r2SCAN meta-GGA predicts that an In atom (bonded to 6 O; 3.95 Å from the defect) at an O vacancy holding one H (charge +1; as H on metal; the missing O was bonded to 3 In; nearest metals In at 2.0 Å, In at 2.3 Å, In at 2.4 Å, In at 3.1 Å and In at 3.2 Å) in amorphous InZnO_x (In/Zn = 2/1) (remark: such values missed their lab check, which had only other elements; a learned potential made the glass; the structure isn't a minimum in HSE06) has a ¹¹⁵In NMR quadrupolar coupling parameter C_Q of -155 MHz and a η (EFG) of 0.86.
DFT (PBEsol) predicts that F at the Al/TiN coincidence phase boundary with (111) planes facing each other and Ti-terminated TiN (Γ = 1/0.90 atoms/nm², 13:12 interface supercell, twisted by 16.1°, TiN lattice strained -1.7% and -1.7%) (remark: the same calculation in r2SCAN missed its lab check; an idealized interface, with no sites tried inside the TiN; the conductor would break within itself first; the fracture surfaces are metastable) has a Rice-Wang change in work of separation per solute atom, solute on the Al fracture surface (negative if embrittling) of -1.03 eV.
r2SCAN meta-GGA predicts that an O atom (bonded to 3 Zn; 3.69 Å from the defect) at an O vacancy (charge 0; the missing O was bonded to 2 Ga and 1 Zn; nearest metals Zn at 1.5 Å, Ga at 1.9 Å, Ga at 2.4 Å, Ga at 2.9 Å and Zn at 3.2 Å) in amorphous GaZnO_x (Ga/Zn = 1/2) (remark: not checked against measurements; a learned potential made the glass; includes a lasting rearrangement of the glass; with the core hole its sign may differ) has an initial-state O 1s core-level binding energy shift relative to the O average in the defect-free film of -0.95 eV and an O 1s binding energy shift in the initial-state approximation, relative to the same atom without the defect of -0.42 eV.
G0W0@ωB97X-D3(BJ)//ωB97X-D3(BJ) predicts that gaseous C2H4 (name: ethylene) has an electron binding energy of occupied level 1, numbered downward from the highest with degenerate levels taken together of 10.6 eV, an electron binding energy of occupied level 2, numbered downward from the highest with degenerate levels taken together of 13.2 eV, an electron binding energy of occupied level 3, numbered downward from the highest with degenerate levels taken together of 15.0 eV, an electron binding energy of occupied level 4, numbered downward from the highest with degenerate levels taken together of 16.5 eV and an electron binding energy of occupied level 5, numbered downward from the highest with degenerate levels taken together of 19.7 eV.
r2SCAN meta-GGA predicts that one hydrogen atom introduced into the amorphous Ta50Si20N30 structure (single cell, most stable site, neighbours Ta 1.85, Ta 1.85, N 2.41 Å, no ZPE) (remark: not checked against measurements; a learned potential made the glass) has an energy of solution per solute atom at the most favorable site with respect to gas-phase H2 of -0.22 eV.
r²SCAN+rVV10//rev-vdW-DF2 predicts that the reaction MoBr4(a) + H(a) → MoBr3(a) + HBr(a) on Si-terminated (112) tetragonal MoSi2 precovered to 7.3 H per nm² (cell cross-section 1.24 nm^2) (remark: the same calculation in rev-vdW-DF2 missed its lab check on clean surfaces' barriers; the surface itself rearranges; the layer rearranges into a higher form than its reference, and a lower one may exist; only an estimate, as no saddle converged) has a ΔE‡ from the separately adsorbed reactants of 2.17 eV.
optB86b-vdW on r²SCAN geometries gives Ir on Ti's site in TiC in Fm-3m (rich limits set by the pure elements or spontaneous vacancies, ignoring other compounds) (remark: not checked against measurements) a solution energy of Ir under Ti-rich conditions, relative to bulk Ir of 2.61 eV and a solution energy of Ir under C-rich conditions, relative to bulk Ir of 1.75 eV.
r2SCAN meta-GGA predicts that an In atom (bonded to 6 O at 2.09 to 2.29 Å) in amorphous In-Ga oxide (In:Ga = 1:1) (defect-free, quenched sample 8) (remark: such values missed their lab check, which had only other elements; a learned potential made the glass) has a ¹¹⁵In NMR quadrupolar coupling parameter C_Q of -136 MHz and a η (EFG) of 0.41.
r2SCAN meta-GGA predicts that an O atom (bonded to 1 In and 2 Ga at 1.79 to 2.12 Å) (the lower in coupling of 2 such) in amorphous oxide with a metal composition of In:Ga:Zn = 3:2:1 (sample 4, generated by quenching, no defect introduced) (remark: such values missed their lab check; a learned potential made the glass) has an oxygen-17 quadrupolar coupling C_Q of 5.35 MHz and a η (EFG) of 0.45.
r²SCAN-D4//ωB97X-D3(BJ) predicts that the gas-phase conversion of WOFI3 to WOI4 via protonolysis by HI with release of HF (remark: the same calculation in ωB97M-V missed its lab check on transition metals' reaction enthalpies) has a H(products) − H(reactants) at 298 K of 35.7 kJ/mol.
RPBE on rescaled rev-vdW-DF2 geometries gives one hydrogen atom replacing a host atom 4.0 Å beneath the (111) face of ferromagnetic nickel (H at the side of the vacancy, vacancy formation included) (remark: the same calculation in rev-vdW-DF2 missed its lab check on pure metals) an E_sub(H_Ni), references ½ H2 gas and FM solid Ni of 1.41 eV.
BEEF-vdW on rev-vdW-DF2 geometries gives an ordered monolayer of the sulfonic acid C10H5F17O3S (R-SO3H → RSO3* + ½ H2, R = 1H,1H,2H,2H-perfluorodecyl) on uncoated RuAl(110) substrate (1-molecule cell, 2.66 molecules/nm²) (remark: not checked against measurements; r2SCAN+rVV10's magnetism here may be an artefact) a monolayer formation energy per molecule from the uncoated substrate and the vapor (negative values favorable) of -2.19 eV and a work function of the surface without the monolayer of 4.91 eV.